compound & space group & system & method & remark & quadrupole coupling constant e²qQ/h of ⁷⁵As [MHz] & η & local spin population from Voronoi analysis [electrons] & integrated s spin density inside the atomic PAW sphere [electrons] & atomic p spin population ρ_p (PAW sphere) [electrons] \\
\hline
zinc-blende GaAs & F-43m & Au on Ga's site, charge +1, spin 3/2, about C3v symmetry, nucleus: As with 4 Ga at 2.45 to 2.46 Å, 6.17 Å from the atom with the most spin, mean of 3 alike & HSE06 hybrid DFT & the ground state is unsure & 11.4 & 0.55 & 0.039 & 0.002 & 0.022 \\